According to a mean-field microkinetic model on rev-vdW-DF2 (worse than guessing on published processes), thermal ALD of TiSi2 on Si-terminated C49-TiSi2(021) (axes a < c < b) from Ti(N(CH3)2)3Cp, then SiH3N(CH3)2 (doses: 10 Pa for 2 s then 100 Pa for 10 s, with 5 s purges) (remark: this model missed its lab check; the model has no sink for the precursor's carbon, so any that stays limits growth; no growth of TiSi2, with solid SiC favoured; that may be false, as this functional puts deposition too far uphill) has a net growth per cycle (GPC) of Si at 300 °C of 0.00 atoms/nm², a net growth per cycle (GPC) of Ti at 300 °C of 0.00 atoms/nm², a net growth per cycle (GPC) of Si at 400 °C of 0.00 atoms/nm² and a net growth per cycle (GPC) of Ti at 400 °C of 0.00 atoms/nm².